Calculated properties

the aqueous oxidation of the Si-H bond of Si-H on the dimer of a nine-atom cage cut from Si(100) and capped with H (a cluster model of silicon) by H2O2 with HCl (one-step oxidation mechanism, with 3 additional explicit waters, etchant as a preformed complex at 1 M) was studied in ωB97M-V/SMD//B3LYP-D4 (remark: this method missed its lab check; probably too high, as this functional overestimates saddles with a long O-O bond), where its Gibbs energy barrier at 25 °C (largest rise from the reactants or any minimum reached first) equals 134.6 kJ/mol and its log10 of the Eyring rate per bond in s⁻¹ (25 °C, 1 mol/L of preassociated etchant) equals -10.8.
Within DLPNO-CCSD(T)/CBS//B3LYP-D4 plus ωB97M-V/SMD solvation, the reaction of HF$_2$⁻ with SiF$_3$-CH$_2$F in water that breaks the Si-C bond (cluster model of an as-made or post-plasma low-k film) (3 additional explicit water molecules, 1 M etchant, associative mechanism) (remark: this method missed its lab check) is found to have a Gibbs energy barrier at 25 °C (largest rise from the reactants or any minimum reached first) of 105.1 kJ/mol and a log10 of the Eyring rate per bond in s⁻¹ (25 °C, 1 mol/L of etchant) of -5.6.
Within ωB97M-V/C-PCM//B3LYP-D4, the cleavage of the Ti–O bond by aqueous OH⁻ in the Ti(OH)F$_2$-OTi(OH)$_3$ cluster model of TiO$_2$ (explicit solvation by 3 extra waters, 1 molar etchant, hydrolytic mechanism) (remark: this method missed its lab check; the metal has fewer neighbors than in many solids, so may react far more easily than its film; the metal may hold too few waters; ωB97M-V's barriers on metals are below measured ones; forms with a further bridge, which can be much lower, were left out) is found to have a Gibbs energy barrier at 25 °C (largest rise from the reactants or any minimum reached first) of 47.4 kJ/mol and a log10 of the Eyring rate per bond in s⁻¹ (25 °C, 1 mol/L of etchant) of 4.5.
Within ωB97M-V/C-PCM//B3LYP-D4, the aqueous cleavage of the Ge-Ge bond of GeH(OH)2-GeH3 (a cluster model of germanium) by F⁻ with NH4⁺ (3 further explicit waters, etchant at 1 mol/L, its parts already together, an alternative to the lowest path found, associative path) (remark: this method missed its lab check; ωB97M-V's barriers for Ge and SiGe are far above those from measured etch rates) is found to have a Gibbs energy barrier at 25 °C (largest rise from the reactants or any minimum reached first) of 114.4 kJ/mol.
Within ωB97M-V/C-PCM//B3LYP-D4, the aqueous cleavage of the Mo-O bond of MoO2(OH)-OMoO2OH (a cluster model of MoO3) by F⁻ (2 further explicit waters, etchant at 1 mol/L, a path on which the metal first binds the new group) (remark: this method missed its lab check; the metal has fewer neighbors than in many solids, so may react far more easily than its film; the metal may hold too few waters; ωB97M-V's barriers on metals are below measured ones; forms with a further bridge, which can be much lower, were left out) is found to have a Gibbs energy barrier at 25 °C (largest rise from the reactants or any minimum reached first) of 50.6 kJ/mol and a log10 of the Eyring rate per bond in s⁻¹ (25 °C, 1 mol/L of etchant) of 3.9.
Within PBE0-D3(BJ)/SMD//B3LYP-D4, hydrolytic Si–H bond scission in Si(SiH$_3$)$_2$F–H promoted by the acid H$_3$O⁺ in aqueous solution (silicon cluster model) (3 additional explicit water molecules, 1 M etchant, associative mechanism) (remark: this method missed its lab check; probably too high, as the hydronium must stay beside the bond) is found to have a Gibbs energy barrier at 25 °C (largest rise from the reactants or any minimum reached first) of 99.2 kJ/mol and a log10 of the Eyring rate per bond in s⁻¹ (25 °C, 1 mol/L of etchant) of -4.6.
neutral aqueous hydrolysis of SnF$_3$–OSn(OH)$_3$ (a cluster mimicking SnO$_2$) at the Sn–O bond (pure-water hydrolysis, 3 explicit water molecules added) was studied in r²SCAN-D4/SMD//B3LYP-D4 (remark: this method missed its lab check; the metal has fewer neighbors than in many solids, so may react far more easily than its film; the metal may hold too few waters; ωB97M-V's barriers on metals are below measured ones; forms with a further bridge, which can be much lower, were left out), where its Gibbs energy barrier at 25 °C (largest rise from the reactants or any minimum reached first) equals 67.0 kJ/mol and its log10 of the Eyring rate per bond in s⁻¹ (25 °C, in pure water) equals 1.0.
Zr-O bond breaking by aqueous HF/H$_3$O⁺ etchant in the Zr(OSiH$_3$)$_2$(OH)-OSiH$_3$ cluster model of Zr silicate (3 further explicit waters, etchant at 1 mol/L, its parts already together, a second alternative to the lowest path found, a path on which the metal first binds the new group) was studied in PBE0-D3(BJ)/SMD//B3LYP-D4 (remark: this method missed its lab check; the vibrations don't confirm a saddle; the metal has fewer neighbors than in many solids, so may react far more easily than its film; the metal may hold too few waters; ωB97M-V's barriers on metals are below measured ones; forms with a further bridge, which can be much lower, were left out), where its Gibbs energy barrier at 25 °C (largest rise from the reactants or any minimum reached first) equals 41.6 kJ/mol.